Computed values

formula; symmetry; case; method; remark; result
Ga1 Pt2 Si1; P2₁/m, no. 11; neutral Ga antisite on the Si site, 32-atom host supercell; v2-sregTM; -; average DOS within approximately ±0.4 eV of the Fermi level 0.244 states/eV per atom
Zr3Ta3Al2C4; P3m1; neutral Zr vacancy (site 1 of 3), 36-atom cell; r2SCAN; -; average DOS within approximately ±0.4 eV of the Fermi level 0.309 states/eV per atom
Pd2 Ti1 V5; P-4m2, no. 115; Sc at the Ti position, 1/4 substitution; PBEsol; -; average DOS within approximately ±0.4 eV of the Fermi level 1.170 states/eV per atom
TaSe2; P-6m2; Ga substituting for Ta (site 3 of 3), 1 in 12; BEEF-vdW; -; average DOS within approximately ±0.4 eV of the Fermi level 0.606 states/eV per atom
Ag1 Ga1 Mg1 Pt1; F-43m, no. 216; -; r2SCAN; doubtful; average DOS within approximately ±0.4 eV of the Fermi level 0.307 states/eV per atom
Ba1 Si2; P6/mmm, no. 191; Au at the Si position, 1/24 substitution; HSE06; doubtful: the cells may differ in a second way, such as a distortion that only some of them made, so their differences needn't come from the stated change; average DOS within approximately ±0.4 eV of the Fermi level 0.365 states/eV per atom
WMo15; Cmmm; -; r²SCAN+SOC; -; average DOS within approximately ±0.4 eV of the Fermi level 0.593 states/eV per atom
As5 Ba3 Hf3 P1; Cm, no. 8; -; PBEsol; -; "average DOS within approximately ±0.4 eV of the Fermi level 0.219 states/eV per atom; G_VRH 40.79 GPa; Hill Young's modulus E_H 102.8 GPa; frequency of the highest optical mode at Γ in the computed cell 264.6 1/cm; ΔE_mix vs. R-3m BaHfAs₂ and R-3m BaHfP₂ 1.280 meV atom⁻¹; Hill-averaged Poisson ratio 0.260"
Co3 Ni6 Pd1; P2₁/m, no. 11; Fe at the Pd position, 1/4 substitution; r2SCAN; -; "average DOS within approximately ±0.4 eV of the Fermi level 0.928 states/eV per atom; spin polarization near E_F -70.07 %; total magnetization of the cell 43.68 μ_B; maximum site-projected spin moment 3.224 μ_B"
Fe1 In1 Ir1 Ti1; F-43m, no. 216; Ni at the Ir position, 1/8 substitution; SOGGA; -; "average DOS within approximately ±0.4 eV of the Fermi level 0.439 states/eV per atom; spin polarization near E_F 6.41 %; total magnetization of the cell 1.265 μ_B; maximum site-projected spin moment 0.289 μ_B"
VPd6Cu5; C2/m; Pt substituting for Cu (site 3 of 3), 1 in 15; r2SCAN; -; average DOS within approximately ±0.4 eV of the Fermi level 0.607 states/eV per atom
orthorhombic Cu2GeSe3; Imm2; Co substituting for Cu, 25% Co; PBEsol; -; "average DOS within approximately ±0.4 eV of the Fermi level 0.368 states/eV per atom; spin polarization near E_F -34.26 %; total magnetization of the cell 1.857 μ_B; maximum site-projected spin moment 1.495 μ_B"